{"formula": "C on Si's site near the interface of nitrided SiO2 on the polar faces of 4H-SiC", "case": "1.9 Å into the amorphous SiO2 from interface 2, the C face, (000-1), of 4H-SiC against nitrided SiO2, at a site bonded to 4 O", "xc": "DFT (r2SCAN)", "remark": "one site in one model; includes a wider rearrangement of the stack; its rebonding leaves an atom further out short of a bond; involves a charge that breaks a bond of the interface's own; not converged with the cell's size; the same calculation in HSE06 missed its lab check", "effective correlation energy U (charge 0) [eV]": 1.15, "effective correlation energy U (charge -1) [eV]": 0.52}
{"formula": "oxygen interstitial close to the amorphous HfO2/amorphous InGa3Zn2O8 interface", "case": "6.3 Å into the amorphous InGa3Zn2O8 from interface 1, bonded to 1 Ga + 1 O at charge +1, bonded to 1 Ga + 1 In + 2 Zn at charge -2", "xc": "hybrid DFT (HSE06)", "remark": "one site in one model; includes a wider rearrangement of the stack; the defect moves or rebonds away from this site; not converged with the cell's size; its depth differs with its charge; this method missed its lab check", "effective correlation energy U (charge 0) [eV]": 1.62, "effective correlation energy U (charge -1) [eV]": -1.49}